a 3-atom Al cluster on α-cristobalite SiO2(101) with 4.9 F per nm², lowest form found, unreacted with the surface by r2SCAN+rVV10 (remark: this method missed its lab check; rests on an intact structure that is metastable against reacting with the surface) → island binding energy per atom with respect to well-separated adatoms (> 0 if bound) 1.27 eV, energy required to detach a single atom from the cluster onto the bare surface as an isolated adatom 2.36 eV, energy per atom above the bulk-metal reference 2.23 eV, E_bind per atom, free-atom reference (positive = stable) 1.51 eV
a 4-atom Al cluster on Cu(100), lowest form found, unreacted with the surface by r2SCAN+rVV10 (remark: this method missed its lab check; a larger cell may hold a lower, longer shape) → island binding energy per atom with respect to well-separated adatoms (> 0 if bound) 0.23 eV, energy required to detach a single atom from the cluster onto the bare surface as an isolated adatom 0.51 eV, energy per atom above the bulk-metal reference -0.28 eV, E_bind per atom, free-atom reference (positive = stable) 4.02 eV, E_frag (2 + 2 atoms, fragments adsorbed) 0.63 eV